First-principles data

Sn4S5Se3 (P3m1) / LDA (remark: doubtful: it includes the strain energy of another functional's geometry) / formation energy: -0.43 eV atom⁻¹